Simulation summary

Calculations on ZrCuSiP (P4/nmm) with DFT-r2SCAN yield an elastic modulus c11 of 290 GPa, an elastic modulus c12 of 81.7 GPa, an elastic modulus c13 of 89.3 GPa, an elastic modulus c33 of 221 GPa, an elastic modulus c44 of 95.3 GPa and an elastic modulus c66 of 117 GPa.
Calculations on KSbSeS (P-1) with r2SCAN+rVV10 yield an elastic modulus c44 of 9.0 GPa, an elastic modulus c55 of 8.2 GPa, an elastic modulus c66 of 4.4 GPa, an elastic modulus c14 of -0.2 GPa, an elastic modulus c15 of -0.7 GPa and an elastic modulus c16 of 1.9 GPa.
Calculations on Fe₂NiRh₉ (P4/mmm) with DFT-r2SCAN yield an elastic modulus c11 of 350 GPa, an elastic modulus c12 of 199 GPa, an elastic modulus c13 of 193 GPa, an elastic modulus c33 of 352 GPa, an elastic modulus c44 of 162 GPa and an elastic modulus c66 of 165 GPa.
Calculations on InTe (C2/m) with r2SCAN+rVV10 yield an elastic modulus c46 of -11.9 GPa.
Calculations on Ba₆AgN₂ (C2/m) with r2SCAN+rVV10 yield an elastic modulus c11 of 12.6 GPa, an elastic modulus c12 of 12.3 GPa, an elastic modulus c13 of 7.4 GPa, an elastic modulus c22 of 24.0 GPa, an elastic modulus c23 of 15.2 GPa and an elastic modulus c33 of 24.0 GPa.
With DFT-r2SCAN, we obtain for K₄PbO₄ (P-1) an elastic modulus c44 of 12.3 GPa, an elastic modulus c55 of 14.0 GPa, an elastic modulus c66 of 16.5 GPa, an elastic modulus c14 of -2.4 GPa, an elastic modulus c15 of 4.4 GPa and an elastic modulus c16 of 0.5 GPa.
With DFT-r2SCAN, we obtain for ScHfIr₆ (P4/mmm) an elastic modulus c11 of 514 GPa, an elastic modulus c12 of 107 GPa, an elastic modulus c13 of 223 GPa, an elastic modulus c33 of 405 GPa, an elastic modulus c44 of 202 GPa and an elastic modulus c66 of 91.6 GPa.
With DFT-r2SCAN, we obtain for YTi₆Ge₄ (R-3m) an elastic modulus c11 of 204 GPa, an elastic modulus c12 of 56.7 GPa, an elastic modulus c13 of 63.7 GPa, an elastic modulus c33 of 269 GPa, an elastic modulus c44 of 54.6 GPa and an elastic modulus c14 of -17.2 GPa.
Calculations on MgPt₆Al₈ (R-3) with DFT-r2SCAN yield an elastic modulus c11 of 247 GPa, an elastic modulus c12 of 106 GPa, an elastic modulus c13 of 104 GPa, an elastic modulus c33 of 295 GPa, an elastic modulus c44 of 79.5 GPa and an elastic modulus c14 of -0.3 GPa.
Calculations on Zr₁₂AlSn₃ (P4/mmm) with DFT-r2SCAN yield an elastic modulus c11 of 128 GPa, an elastic modulus c12 of 92.1 GPa, an elastic modulus c13 of 91.9 GPa, an elastic modulus c33 of 131 GPa, an elastic modulus c44 of 75.8 GPa and an elastic modulus c66 of 78.8 GPa.
Calculations on BaMgZn₂Ge₂ (P-3m1) with DFT-r2SCAN yield an elastic modulus c11 of 123 GPa, an elastic modulus c12 of 40.6 GPa, an elastic modulus c13 of 30.0 GPa, an elastic modulus c33 of 73.7 GPa, an elastic modulus c44 of 28.2 GPa and an elastic modulus c14 of 21.4 GPa.
With r2SCAN+rVV10, we obtain for Pb₂O₃ (Cmcm) an elastic modulus c11 of 232 GPa, an elastic modulus c12 of 43.9 GPa, an elastic modulus c13 of 46.0 GPa, an elastic modulus c22 of 110 GPa, an elastic modulus c23 of 59.8 GPa and an elastic modulus c33 of 143 GPa.
Calculations on CoMnSeO₆ (C2/c) with r2SCAN+U yield an elastic modulus c11 of 367 GPa, an elastic modulus c12 of 136 GPa, an elastic modulus c13 of 97.9 GPa, an elastic modulus c22 of 424 GPa, an elastic modulus c23 of 95.6 GPa and an elastic modulus c33 of 257 GPa.
With r2SCAN+U, we obtain for Ca2FeTeO6 (P-1) an elastic modulus c11 of 264 GPa, an elastic modulus c12 of 115 GPa, an elastic modulus c13 of 99.8 GPa, an elastic modulus c22 of 171 GPa, an elastic modulus c23 of 102 GPa and an elastic modulus c33 of 203 GPa.
Calculations on NbVO₅ (Pnma) with DFT-r2SCAN yield an elastic modulus c44 of 61.0 GPa, an elastic modulus c55 of 39.8 GPa and an elastic modulus c66 of 32.8 GPa.
Calculations on Ni9In2Sb (P4/mmm) with DFT-r2SCAN yield an elastic modulus c11 of 259 GPa, an elastic modulus c12 of 136 GPa, an elastic modulus c13 of 138 GPa, an elastic modulus c33 of 259 GPa, an elastic modulus c44 of 105 GPa and an elastic modulus c66 of 104 GPa.
Calculations on La₄O₄SeS₂ (Amm2) with DFT-r2SCAN yield an elastic modulus c11 of 143 GPa, an elastic modulus c12 of 49.6 GPa, an elastic modulus c13 of 50.4 GPa, an elastic modulus c22 of 176 GPa, an elastic modulus c23 of 61.4 GPa and an elastic modulus c33 of 121 GPa.
Calculations on Fe₅CoAl₆ (P2/m) with DFT-r2SCAN yield an elastic modulus c46 of 18.5 GPa.
Calculations on BaIrGa₃ (Pm-3m) with DFT-r2SCAN yield an elastic modulus c11 of 205 GPa, an elastic modulus c12 of 25.7 GPa and an elastic modulus c44 of 26.7 GPa.
With DFT-r2SCAN, we obtain for Mg₄Ni (I4/m) an elastic modulus c11 of 87.2 GPa, an elastic modulus c12 of 18.1 GPa, an elastic modulus c13 of 38.8 GPa, an elastic modulus c33 of 102 GPa, an elastic modulus c44 of 54.2 GPa and an elastic modulus c66 of 32.4 GPa.
Calculations on Sr3B2N4 (Pm-3m) with DFT-r2SCAN yield an elastic modulus c11 of 166 GPa, an elastic modulus c12 of 32.7 GPa and an elastic modulus c44 of 25.0 GPa.
With r2SCAN+rVV10, we obtain for Cu₂C₄N₂H₃SCl (P-1) an elastic modulus c44 of 7.3 GPa, an elastic modulus c55 of 8.2 GPa, an elastic modulus c66 of 14.7 GPa, an elastic modulus c14 of -0.3 GPa, an elastic modulus c15 of 1.2 GPa and an elastic modulus c16 of -6.0 GPa.
Calculations on SrCa₂SnO (P4/mmm) with DFT-r2SCAN yield an elastic modulus c11 of 106 GPa, an elastic modulus c12 of 36.9 GPa, an elastic modulus c13 of 23.7 GPa, an elastic modulus c33 of 123 GPa, an elastic modulus c44 of 44.9 GPa and an elastic modulus c66 of 61.3 GPa.
Calculations on Ca₆Ag₁₆N (Im-3m) with DFT-r2SCAN yield an elastic modulus c11 of 102 GPa, an elastic modulus c12 of 59.8 GPa and an elastic modulus c44 of 33.7 GPa.
With DFT-r2SCAN, we obtain for Sr₂CuZnGa₂ (Ibam) an elastic modulus c11 of 74.2 GPa, an elastic modulus c12 of 27.7 GPa, an elastic modulus c13 of 30.6 GPa, an elastic modulus c22 of 53.2 GPa, an elastic modulus c23 of 27.3 GPa and an elastic modulus c33 of 77.0 GPa.
Calculations on NbMoMn₄ (F-43m) with DFT-r2SCAN yield an elastic modulus c11 of 230 GPa, an elastic modulus c12 of 60.1 GPa and an elastic modulus c44 of 80.8 GPa.
With DFT-r2SCAN, we obtain for Li₂In₂GeS₆ (Cc) an elastic modulus c11 of 58.4 GPa, an elastic modulus c12 of 21.5 GPa, an elastic modulus c13 of 16.4 GPa, an elastic modulus c22 of 42.2 GPa, an elastic modulus c23 of 14.7 GPa and an elastic modulus c33 of 63.5 GPa.
With DFT-r2SCAN, we obtain for YCu₁₁Ga (C2/m) an elastic modulus c46 of -2.7 GPa.
With r2SCAN+U, we obtain for Sr₁₆Mn₈O₂₉ (P1) an elastic modulus c44 of 75.5 GPa, an elastic modulus c55 of 68.8 GPa, an elastic modulus c66 of 67.9 GPa, an elastic modulus c14 of 3.3 GPa, an elastic modulus c15 of 2.2 GPa and an elastic modulus c16 of -8.6 GPa.
Calculations on CaBi₂SnO₈ (Cmmm) with DFT-r2SCAN yield an elastic modulus c11 of 358 GPa, an elastic modulus c12 of 1.3 GPa, an elastic modulus c13 of 118 GPa, an elastic modulus c22 of 257 GPa, an elastic modulus c23 of 88.7 GPa and an elastic modulus c33 of 305 GPa.
With r2SCAN+rVV10, we obtain for CuGaTe₂ (P3m1) an elastic modulus c11 of 81.2 GPa, an elastic modulus c12 of 48.0 GPa, an elastic modulus c13 of 29.1 GPa, an elastic modulus c33 of 116 GPa, an elastic modulus c44 of 18.7 GPa and an elastic modulus c14 of -2.4 GPa.
With DFT-r2SCAN, we obtain for MgHfP₂ (R-3m) an elastic modulus c11 of 186 GPa, an elastic modulus c12 of 48.3 GPa, an elastic modulus c13 of 58.9 GPa, an elastic modulus c33 of 158 GPa, an elastic modulus c44 of 54.0 GPa and an elastic modulus c14 of 9.2 GPa.